CaLiGe2 [Pnma]
functional: r²SCAN
density: 3.80 g/cm³
energy above competing phases: -14 meV/atom
cohesive energy: 3.43 eV/atom
states at Fermi level: 0.33 per eV per atom

LiUSiO5 [P21/c]
functional: r²SCAN
density: 5.29 g/cm³
cohesive energy: 6.37 eV/atom

LuTlNa2O4 [P2/c]
functional: r²SCAN
density: 7.78 g/cm³
energy above competing phases: 26 meV/atom
cohesive energy: 4.60 eV/atom

LiAs [P212121]
functional: r²SCAN
density: 3.65 g/cm³
energy above competing phases: 8 meV/atom
cohesive energy: 2.79 eV/atom
lab value: LiAs (monoclinic, P21/c): density = 3.77 g/cm³ (X-ray)

La3Sn [Pm-3m]
functional: GGA-PBE
density: 6.92 g/cm³
energy above competing phases: -16 meV/atom
cohesive energy: 4.45 eV/atom
states at Fermi level: 1.46 per eV per atom

LiTe2 [Pa-3]
functional: GGA-PBE
density: 5.20 g/cm³
energy above competing phases: 175 meV/atom
cohesive energy: 2.49 eV/atom
states at Fermi level: 0.99 per eV per atom

Mg6Ca2SrN6 [P-31m]
functional: r²SCAN
density: 3.26 g/cm³
energy above competing phases: 9 meV/atom
cohesive energy: 3.93 eV/atom

KBr3 [Pa-3]
functional: r2SCAN+rVV10
density: 3.48 g/cm³
cohesive energy: 2.36 eV/atom